DFT results

Within EV93, InGaSn2 in P4/mmm (remark: doubtful: the k-mesh, or the interpolation on it, may be too coarse) is found to have an electronic density of states near the Fermi level (within about 0.4 eV) of 0.406 states/eV per atom. The point defect In_{Al} in V2Ir3Al in P4/mmm (1 out of 4) was studied in r2SCAN, where its ΔE_sub equals 2.45 eV. Within SevenNet-0 (machine-learned potential), MoAlSb in I4mm is found to have a lowest ω_opt(Γ) (< 0 if imaginary) of 41.75 cm^-1. Within r2SCAN, a LaScNi2Ga2(10-10) slab in P-3m1 (11.0 Å thick) is found to have an electronic density of states near the Fermi level (within about 0.2 eV) of 0.811 states/eV per atom. an Ag4Al3(010) slab in Cm (4.4 Å thick) was studied in r2SCAN+D3(BJ), where its surface formation energy equals 1.33 J m-2. Within r2SCAN, the point defect Mn_{i}^{0} in CsMnCrF6 in P312 (27-atom simulation cell) is found to have a M_tot per cell of 31 μ_B and a maximum local spin moment of 4.604 μ_B. Within HSE06+D3, a sheet of Hf2ZrTiSe8 in P2/m (1 monolayer) is found to have a calculated band-gap energy of 0.87 eV. The (110) surface of Ba2YMoO6 in Fm-3m (11.8 Å film) was studied in LDA, where its electronic density of states near the Fermi level (within about 0.2 eV) equals 0.490 states/eV per atom. Within r2SCAN+rVV10, a sheet of SnGeS2Se2 in P2_1/m (1 monolayer) is found to have a calculated smallest direct gap of 0.760 eV. Within HSEsol, Ru2Pt3 in R-3m is found to have a calculated band-gap energy of 0.00 eV. Within PBEsol, the point defect Y_{Pd}^{0} (site 4 of 5) in Y3TaPd12 in P4/mmm (32-atom simulation cell) is found to have an electronic density of states near the Fermi level (within about 0.4 eV) of 0.278 states/eV per atom. CaPtSn in P-62m was studied in PBEsol, where its electronic density of states near the Fermi level (within about 0.2 eV) equals 0.444 states/eV per atom. Pb substituting for Ag in Ag4SSe in P4mm (1 in 16) was studied in HSE06 (remark: doubtful: it includes the strain energy of another functional's geometry), where its ΔE_sub equals 0.82 eV. The point defect Mn_{Ga} in zinc-blende gallium(III) antimonide in F-43m (1 out of 16) was studied in r2SCAN+rVV10, where its calculated largest E_g near the Fermi energy equals 0.384 eV and its calculated gap between the highest occupied and lowest unoccupied levels equals 0.000 eV. Measurements on undoped GaSb (sphalerite, F-43m) find a band gap of 0.72 eV. Ta5Nb3 in P4/mmm was studied in PET-OMAD-S (machine-learned potential), where its second-order elastic constant C44 equals 20.46 GPa, its Voigt-Reuss-Hill Poisson ratio ν_VRH equals 0.438, its v_L (polycrystal) equals 3.711 km/s, its v_t (polycrystal) equals 1.233 km/s and its Debye temperature from elastic constants equals 160.5 K. BeCdSi2P4 in Ama2 was studied in r2SCAN, where its electronic density of states near the Fermi level (within about 0.4 eV) equals 0.110 states/eV per atom. Within WC, tantalum heminitride in P-31m is found to have an electronic density of states near the Fermi level (within about 0.4 eV) of 0.381 states/eV per atom. an Al2AsSb(010) slab in R-3m (3.8 Å thick) was studied in optB88-vdW (remark: doubtful: it includes the strain energy of another functional's geometry), where its surface formation energy equals 0.42 J m-2. Within r2SCAN+SOC, CaHgSn in P6_3mc (remark: doubtful: it includes the strain energy of another functional's geometry) is found to have a formation energy of -0.65 eV per atom. Within r2SCAN, Mg2Y3In in P4/mmm is found to have an atomic volume of 27.2 Å³/atom. Within MACE-MPA-0 (machine-learned potential), a Ti2NbB4(100) slab in Immm (7.6 Å thick) is found to have a surface formation energy of 3.26 J m-2. Hf2VC3 in I4/mmm was studied in HSE06, where its calculated band-gap energy equals 0.00 eV. Cu substituting for Pd in Pd4NiAlP in P4/mmm (1 in 16) was studied in r2SCAN, where its a-axis lattice constant equals 3.874 Å, its cell length c equals 6.505 Å, its mean dopant–neighbour distance over the 11 closest atoms equals 2.623 Å and its ΔV_atom/V_atom equals -0.620 %. A neutral Cd vacancy (site 1 of 4) in Cd4SeTe3 in Pc (32-atom cell) was studied in PBEsol (remark: doubtful), where its M_tot per cell equals 0.431 μ_B and its maximum local spin moment equals 0.059 μ_B.